Simulation summary

HfO2: polar orthorhombic HfO2 with 1 Si added, and 1 Hf and 2 O removed, in charge state +2, structure 30d966 | r2SCAN meta-GGA | energy relative to the starting structure: -0.61 eV
Ge: germanium with 2 C added and 3 Ge removed, structure e72801 | PBEsol | energy relative to the starting structure: 0.35 eV
WS2: monolayer WS2 with 4 O added and 1 S removed, structure da6f5a | PBEsol | energy relative to the starting structure: -1.00 eV
ZrO2: monoclinic ZrO2 with 2 Al and 1 Cl added, and 2 Zr removed, in charge state −1, structure b98b2e | PBEsol | energy relative to the starting structure: -1.51 eV
Cu: the Cu(111) surface with 3 O added, structure f0ddbc | PBEsol | energy relative to the starting structure: -3.01 eV
AlN: AlN with 5 N added, in charge state +2, structure 628b85 | PBEsol | energy relative to the starting structure: -0.10 eV
Si with 2 Si atom(s) removed and 3 As atom(s) added (charge state +2, configuration 397456) | PBEsol | energy relative to the starting structure: -0.75 eV
SiO2: α-quartz with 1 Al, 1 N and 1 H added, and 2 O and 1 Si removed, in charge state +2, structure 9a71b4 | PBEsol | energy relative to the starting structure: -1.56 eV
MgO: MgO with 1 C, 1 O and 3 H added, and 1 Mg removed, in charge state +1, structure 36ec1d | PBEsol | energy relative to the starting structure: 0.33 eV
SiC: 4H-SiC with 1 C, 2 N and 1 P added, and 3 Si removed, structure a411e8 | PBEsol | energy relative to the starting structure: -1.05 eV
Al2O3: α-Al2O3 with 1 Al and 1 H added, in charge state +2, structure 5631b4 | r2SCAN meta-GGA | energy relative to the starting structure: -0.44 eV
BN: monolayer hexagonal BN with 3 C and 1 O added, and 3 B removed, structure c0d05a | r2SCAN meta-GGA | energy relative to the starting structure: -3.54 eV